[PBE+D3(BJ)] NiPS3 in #12: d_min(S–first shell) = 2.038 Å, d_max from S to its first coordination shell = 2.042 Å
[HSEsol] AgAlO2 in P63/mmc: theoretical lowest direct band-gap energy E_dir = 4.265 eV